First-principles data

antiperovskite InY3C, +2.4% biaxial strain in the (110) plane, other dimensions held | GGA-PBEsol | energy relative to the unstrained structure 15.83 meV per atom | half-trace of the in-plane stress tensor (compression negative) 4.604 GPa